Simulation summary

[DD-r2SCAN] diamond cubic Si (Fd-3m), Se on Si's site next to Zn on Si's site, in its lowest form at each charge: relaxation volume ΔV_rel of the 0 charge state = 5.8 Å³, formation energy sensitivity to equibiaxial tensile strain in the (001) plane for the defect with charge 0, ∂E_form/∂ε = -45 meV/%, strain derivative of the defect formation energy for uniaxial stress along [110] (tensile strain positive), charge state 0, minimum over defect orientations = -24 meV/%, highest slope of formation energy vs. tensile strain among defect orientations, uniaxial stress along [110], charge 0 = -18 meV/%
[DD-r2SCAN] alpha-Al2O3 (R-3c), C_Al–Ge_Al center, minimum-energy configuration at every charge state (remark: not checked against measurements): V_rel (q = +2, EF = VBM) = 2.7 Å³, charge-state +2 relaxation volume, Fermi level pinned to the conduction band edge = 18.8 Å³, biaxial strain coefficient of the formation energy ((001) plane, tensile strain positive) in charge state +2, Fermi energy at the valence-band maximum = 215 meV/%, strain derivative of the defect formation energy under uniaxial tension along [100], charge state +2, Fermi level at the VBM = 76 meV/%
[HSE06] 3C-SiC (F-43m), O on C's site next to a vacancy of Si, in its lowest form at each charge (remark: not checked against measurements): V_rel (q = +1, EF = VBM) = 0.4 Å³, charge-state +1 relaxation volume, Fermi level pinned to the conduction band edge = 0.0 Å³, lowest (most negative or least positive) strain derivative of the formation energy among defect orientations, (001) biaxial tension, charge state +1, Fermi level at the valence band maximum = -22 meV/%, max. slope of formation energy vs. (001) biaxial tensile strain across orientational variants of the defect, q = +1, EF = VBM = 0 meV/%, strain derivative of the defect formation energy for uniaxial stress along [110] (tensile strain positive), charge state +1, EF at the VBM, minimum over defect orientations = -37 meV/%, max. dE_f/dε over orientations (uniaxial stress ∥ [110], tensile ε > 0, q = +1, EF = E_VBM) = 37 meV/%
[DD-r2SCAN] C (Fd-3m), B on C's site next to Ge on C's site, in its lowest form at each charge (remark: the pair may not be bound): V_rel (q = -1, EF = VBM) = 12.5 Å³, charge-state -1 relaxation volume, Fermi level pinned to the conduction band edge = 11.7 Å³, biaxial strain coefficient of the formation energy ((001) plane, tensile strain positive) in charge state -1, Fermi energy at the valence-band maximum = -655 meV/%, strain derivative of the defect formation energy for uniaxial stress along [110] (tensile strain positive), charge state -1, EF at the VBM, minimum over defect orientations = -325 meV/%, max. dE_f/dε over orientations (uniaxial stress ∥ [110], tensile ε > 0, q = -1, EF = E_VBM) = -323 meV/%
[DD-r2SCAN] zinc-blende GaP (F-43m), Ga on P's site, in its lowest form at each charge (remark: not checked against measurements): V_rel (q = -2, EF = VBM) = 8.6 Å³, charge-state -2 relaxation volume, Fermi level pinned to the conduction band edge = 14.3 Å³, biaxial strain coefficient of the formation energy ((001) plane, tensile strain positive) in charge state -2, Fermi energy at the valence-band maximum = -56 meV/%, strain derivative of the defect formation energy under uniaxial tension along [110], charge state -2, Fermi level at the VBM = -27 meV/%
[PBEsol] anatase O2Ti (I4_1/amd), Zn_i center, at the lowest point of the migration energy curve (remark: not checked against measurements): V_rel (q = +2, EF = VBM) = 8.0 Å³, charge-state +2 relaxation volume, Fermi level pinned to the conduction band edge = 5.6 Å³
[r2SCAN] ferroelectric orthorhombic HfO2, Sc_Hf–Ta_Hf center, minimum-energy configuration at every charge state (remark: not checked against measurements): V_rel (q = -1, EF = VBM) = -0.1 Å³, charge-state -1 relaxation volume, Fermi level pinned to the conduction band edge = -1.9 Å³
[HSE06] α-quartz GeO2, S_i center, at the lowest point of the migration energy curve (remark: a rival form or path lies close; not checked against measurements): relaxation volume ΔV_rel of the 0 charge state = 29.6 Å³
[HSE06] α-quartz O2Si, Al_Si–F_O center, minimum-energy configuration at every charge state (remark: not checked against measurements): V_rel (q = +1, EF = VBM) = 10.2 Å³, charge-state +1 relaxation volume, Fermi level pinned to the conduction band edge = 27.0 Å³
[HSE06] zincblende GaSb, Si_Sb–V_Sb center, minimum-energy configuration at every charge state (remark: not checked against measurements): V_rel (q = +2, EF = VBM) = 15.0 Å³, charge-state +2 relaxation volume, Fermi level pinned to the conduction band edge = 64.1 Å³, lowest (most negative or least positive) strain derivative of the formation energy among defect orientations, (001) biaxial tension, charge state +2, Fermi level at the valence band maximum = -62 meV/%, max. slope of formation energy vs. (001) biaxial tensile strain across orientational variants of the defect, q = +2, EF = VBM = -56 meV/%, strain derivative of the defect formation energy for uniaxial stress along [110] (tensile strain positive), charge state +2, EF at the VBM, minimum over defect orientations = -34 meV/%, max. dE_f/dε over orientations (uniaxial stress ∥ [110], tensile ε > 0, q = +2, EF = E_VBM) = -27 meV/%
[HSE06] monoclinic O2Zr, N_O–Sr_Zr center, minimum-energy configuration at every charge state (remark: not checked against measurements): V_rel (q = +3, EF = VBM) = 14.2 Å³, charge-state +3 relaxation volume, Fermi level pinned to the conduction band edge = 12.5 Å³, biaxial strain coefficient of the formation energy ((001) plane, tensile strain positive) in charge state +3, Fermi energy at the valence-band maximum = -196 meV/%, strain derivative of the defect formation energy under uniaxial tension along [100], charge state +3, Fermi level at the VBM = -41 meV/%
[r2SCAN] N2OSi2 (Cmc2_1), Al_Si–N_O center, minimum-energy configuration at every charge state (remark: not checked against measurements): relaxation volume ΔV_rel of the 0 charge state = 10.3 Å³
[DD-r2SCAN] ZB AsGa, Ga_As–Li_i center, minimum-energy configuration at every charge state: relaxation volume ΔV_rel of the 0 charge state = 11.1 Å³, lowest (most negative or least positive) strain derivative of the formation energy among defect orientations, (001) biaxial tension, q = 0 = -73 meV/%, upper bound over defect orientations of the formation energy change per unit tensile biaxial strain in the (001) plane, defect charge 0 = -52 meV/%, strain derivative of the defect formation energy for uniaxial stress along [110] (tensile strain positive), charge state 0, minimum over defect orientations = -51 meV/%, highest slope of formation energy vs. tensile strain among defect orientations, uniaxial stress along [110], charge 0 = 0 meV/%
[HSE06] wurtzite GaN (P6_3mc), Cd_Ga–P_N center, minimum-energy configuration at every charge state (remark: the pair may not be bound; not checked against measurements): V_rel (q = -1, EF = VBM) = 22.3 Å³, charge-state -1 relaxation volume, Fermi level pinned to the conduction band edge = 16.2 Å³, biaxial strain coefficient of the formation energy ((001) plane, tensile strain positive) in charge state -1, Fermi energy at the valence-band maximum = -438 meV/%, strain derivative of the defect formation energy under uniaxial tension along [100], charge state -1, Fermi level at the VBM = -149 meV/%
[r2SCAN] MoSi2 (I4/mmm), H migration by the interstitial mechanism, at the highest saddle for diffusion in three dimensions, H next to 2 Si (remark: rough, from a coarse k-mesh): trace of the relaxation volume tensor = 3.6 Å³
[r2SCAN] N5Ta4 (I4/m), O bound to the Ta vacancy, 3 Ta and 1 N around the O atom, N of the host moved out of lattice position (remark: rough, from a coarse k-mesh): trace of the relaxation volume tensor = 3.5 Å³
[r2SCAN] IrO2 (P4_2/mnm), I_i migration, at the highest-energy transition state for diffusion along [001], I coordinated by 6 O and 6 Ir (remark: rough, from a coarse k-mesh): trace of the relaxation volume tensor = 15.1 Å³
[r2SCAN] wurtzite AlN (P63mc), Ge on Al's site next to Zn on Al's site, in its lowest form at each charge (remark: not checked against measurements): relaxation volume ΔV_rel of the 0 charge state = 4.1 Å³, formation energy sensitivity to equibiaxial tensile strain in the (001) plane for the defect with charge 0, ∂E_form/∂ε = -62 meV/%, strain derivative of the defect formation energy for uniaxial stress along [100] (tensile strain positive), charge state 0, minimum over defect orientations = -26 meV/%, highest slope of formation energy vs. tensile strain among defect orientations, uniaxial stress along [100], charge 0 = -19 meV/%
[HSE06] HfZrO4 (Pc), C on O's site next to Sc on Hf's site, an ordered alloy, in its lowest form at each charge (remark: the spin is unsure; not checked against measurements): V_rel (q = +1, EF = VBM) = 3.4 Å³, charge-state +1 relaxation volume, Fermi level pinned to the conduction band edge = 5.1 Å³, biaxial strain coefficient of the formation energy ((001) plane, tensile strain positive) in charge state +1, Fermi energy at the valence-band maximum = -51 meV/%, strain derivative of the defect formation energy under uniaxial tension along [100], charge state +1, Fermi level at the VBM = 24 meV/%
[HSE06] hexagonal La2O3, F_O–Zr_La center, minimum-energy configuration at every charge state (remark: not checked against measurements): V_rel (q = +1, EF = VBM) = -1.1 Å³, charge-state +1 relaxation volume, Fermi level pinned to the conduction band edge = -0.2 Å³
[HSE06] cubic Y2O3 (Ia-3), F on O's site next to Hf on Y's site, in its lowest form at each charge (remark: not checked against measurements): V_rel (q = -1, EF = VBM) = 3.4 Å³, charge-state -1 relaxation volume, Fermi level pinned to the conduction band edge = -1.2 Å³
[DD-r2SCAN] ZB InP, Mg_In–P_In center, minimum-energy configuration at every charge state: relaxation volume ΔV_rel of the 0 charge state = -13.6 Å³, lowest (most negative or least positive) strain derivative of the formation energy among defect orientations, (001) biaxial tension, q = 0 = 46 meV/%, upper bound over defect orientations of the formation energy change per unit tensile biaxial strain in the (001) plane, defect charge 0 = 63 meV/%, strain derivative of the defect formation energy for uniaxial stress along [110] (tensile strain positive), charge state 0, minimum over defect orientations = -5 meV/%, highest slope of formation energy vs. tensile strain among defect orientations, uniaxial stress along [110], charge 0 = 60 meV/%
[r2SCAN] CuAu-I ordered In0.5Ga0.5As (P-4m2), Pd_Ga center, alloy with ordered site occupancies, energetically preferred defect structure taken separately for each charge (remark: the spin is unsure; not checked against measurements): V_rel (q = +1, EF = VBM) = -1.4 Å³, charge-state +1 relaxation volume, Fermi level pinned to the conduction band edge = 14.0 Å³, biaxial strain coefficient of the formation energy ((001) plane, tensile strain positive) in charge state +1, Fermi energy at the valence-band maximum = -86 meV/%, formation energy change per unit tensile strain under uniaxial stress along [100] (tetragonal axes), lowest value over orientations, q = +1, EF at the valence band maximum = -109 meV/%, max. dE_f/dε over orientations (uniaxial stress ∥ [100], tetragonal cell, tensile ε > 0, q = +1, EF = E_VBM) = 24 meV/%
[HSE06] zincblende SeZn (F-43m), Ag_Zn center, minimum-energy configuration at every charge state (remark: not checked against measurements): V_rel (q = -1, EF = VBM) = 7.3 Å³, charge-state -1 relaxation volume, Fermi level pinned to the conduction band edge = -4.3 Å³, biaxial strain coefficient of the formation energy ((001) plane, tensile strain positive) in charge state -1, Fermi energy at the valence-band maximum = -24 meV/%, strain derivative of the defect formation energy under uniaxial tension along [110], charge state -1, Fermi level at the VBM = -12 meV/%
[r2SCAN] Al3Ni2 (P-3m1), N at a vacancy of Ni near Ni on Al's site, replacing one 1a Al atom: relaxation volume in a 180-site supercell = -3.0 Å³, shortest defect–Al distance = 1.85 Å, Bader net charge of the nitrogen atom forming the defect = -2.19 e
[r2SCAN] MgO (Fm-3m), N_O–N_O center, minimum-energy configuration at every charge state (remark: not checked against measurements): V_rel (q = -1, EF = VBM) = 7.0 Å³, charge-state -1 relaxation volume, Fermi level pinned to the conduction band edge = -2.8 Å³
[DD-r2SCAN] zincblende SZn (F-43m), S_Zn center, minimum-energy configuration at every charge state (remark: not checked against measurements): relaxation volume ΔV_rel of the 0 charge state = 10.1 Å³, lowest (most negative or least positive) strain derivative of the formation energy among defect orientations, (001) biaxial tension, q = 0 = -68 meV/%, upper bound over defect orientations of the formation energy change per unit tensile biaxial strain in the (001) plane, defect charge 0 = 15 meV/%, strain derivative of the defect formation energy for uniaxial stress along [110] (tensile strain positive), charge state 0, minimum over defect orientations = -36 meV/%, highest slope of formation energy vs. tensile strain among defect orientations, uniaxial stress along [110], charge 0 = 51 meV/%
[r2SCAN] NTa (P-6m2), I bound to the N vacancy, I with 6 Ta and 8 N neighbors (remark: rough, from a coarse k-mesh): trace of the relaxation volume tensor = 21.0 Å³
[HSE06] cubic AsB (F-43m), Si_B–Si_B center, minimum-energy configuration at every charge state (remark: the pair may not be bound; not checked against measurements): V_rel (q = +1, EF = VBM) = 26.8 Å³, charge-state +1 relaxation volume, Fermi level pinned to the conduction band edge = 25.7 Å³, lowest (most negative or least positive) strain derivative of the formation energy among defect orientations, (001) biaxial tension, charge state +1, Fermi level at the valence band maximum = -388 meV/%, max. slope of formation energy vs. (001) biaxial tensile strain across orientational variants of the defect, q = +1, EF = VBM = -337 meV/%, strain derivative of the defect formation energy for uniaxial stress along [110] (tensile strain positive), charge state +1, EF at the VBM, minimum over defect orientations = -196 meV/%, max. dE_f/dε over orientations (uniaxial stress ∥ [110], tensile ε > 0, q = +1, EF = E_VBM) = -135 meV/%
[r2SCAN] AlNTi2 (P6_3/mmc), B_i migration, highest saddle point for diffusion in the (001) plane, B coordinated by 3 Al and 2 Ti (remark: rough, from a coarse k-mesh): trace of the relaxation volume tensor = 4.8 Å³
[HSE06] alpha-Ge, O_i center, at the lowest point of the migration energy curve (remark: the same calculation in r2SCAN missed its lab check): relaxation volume ΔV_rel of the 0 charge state = 14.0 Å³